crystal  symmetry  method  remark  energy of mixing ΔE_mix (reference states: NbSn2 and NbPb2, both in space group Fddd) [meV/atom]
NbSnPb  Cc  LAK  doubtful: it includes the strain energy of another functional's geometry  10.70